Calculations on ZnSnN2 (Pm) with DFT (r2SCAN) yield an energy relative to the Pna21 order of 100.8 meV/atom.